r2SCAN run on Nb self-diffusion along the Σ5 (210)[001] symmetric tilt grain boundary in bcc Nb (remark: this method missed its lab check) finished: activation energy for Nb vacancy migration along [001] = 0.64 eV, activation energy for Nb vacancy migration along [1-20] = 1.42 eV, self-interstitial migration barrier along [001] (Nb) = 0.01 eV